When a (11-20)-oriented surface of ordered Cd0.5Zn0.5O [#156] (6.9 Å film) is calculated with RPBE, the electron affinity χ is 4.68 eV.
We ran DFT (PBEsol) on a (010)-oriented surface of Ga3P2As [#44] (11.7 Å film) and found that its electron affinity χ is 4.26 eV.